DFT results

Crystal, Symmetry, Case, Method, Remark, Result, experimental value
rhodium tantalum oxide RhTaO4, #13, "substitutional Pt impurity at the Rh site, 1/4 substitution", r2SCAN, -, substitution energy E_sub 2.1 eV, -
W4Mo3, R3m, "neutral W vacancy (next to 1 Mo and 7 W), 28-atom cell, Mo-rich", r2SCAN-L, doubtful: it includes the strain energy of another functional's geometry, ΔE_f 3.3 eV, -
Sn2PtS4Se2, #8, -, r2SCAN+D3(BJ), -, effective mass of electrons 0.77 m_0, -
Cr2Pd4AgAu, I4/mmm, -, r2SCAN, -, net magnetic moment μ 0.9 μ_B/atom, -
intermetallic NiCu5Al4, #156, "substitutional Sn impurity at the Al site (site 1 of 4), x_Sn = 25%", HSE06, "doubtful: the cells may be in different spin or electronic states, so their differences needn't come from the stated change", N(E) within ~0.4 eV of E_F 0.285 states/eV per atom, -
strontium tin telluride SrSn2Te3, #26, -, BEEF-vdW, doubtful: it includes the strain energy of another functional's geometry, E_f -0.7 eV per atom, -
titanium selenide Ti3Se, #223, -, PET-OMat-S (machine-learned potential), -, G_Hill 30.45 GPa; isotropic Young's modulus in the Voigt–Reuss–Hill (VRH) scheme 82.91 GPa; elastic constant C11 153.0 GPa; elastic constant C12 73.24 GPa; elastic constant C44 25.38 GPa; Poisson's ratio (Voigt–Reuss–Hill average) 0.362, -
barium tin bismuth oxide Ba2SnBiO6, #225, "neutral antisite Sn on the Bi sublattice, supercell of 40 atoms", PBEsol, -, N(E) within ~0.4 eV of E_F 0.089 states/eV per atom, -
intermetallic Co2Pt2Ni7(110) surface, #12, 9.7-Å-thick slab, r2SCAN, -, E_surf 2.5 J m⁻², -
calcium platinum germanide Ca3Pt2Ge3, #11, "neutral Ge vacancy (9-fold site), supercell of 32 atoms", r2SCAN, -, N(E) within ~0.4 eV of E_F 0.470 states/eV per atom, -
IrPd7, Fm-3m, "Co substituting for Ir, 1 in 4", r2SCAN, -, "a-axis length 7.792 Å; ⟨d_NN⟩ (dopant site, 12-fold coordination) 2.742 Å; ΔV/V (per-atom volumes) 0.170 %", -
Hf3Ge3N8, #5, "substitutional Si impurity at the Ge site (site 1 of 2), 1/6 substitution", PBEsol, doubtful: the cell isn't fully relaxed, substitution energy E_sub -1.9 eV, -
Sr6Hg4Sn3Ge, C2, -, PET-MAD-S 1.6 (machine-learned potential), -, bulk modulus B_0 35 GPa, -
In2GeTe(110) surface, #122, 9.0-Å-thick slab, r2SCAN+D3(BJ)-ATM+SOC, -, valence band maximum below the vacuum level 4.8 eV, -
CrN (chromium mononitride), #87, -, LDA, doubtful: it includes the strain energy of another functional's geometry, E_f -0.9 eV per atom, "CrN (γ, Fm-3m): formation enthalpy -29 kcal/mol"
Hf5ZrN4O6, Cm, "neutral Hf vacancy (site 4 of 5), 32-atom cell, from the pure elements", PBEsol, -, ΔE_f 13.7 eV, -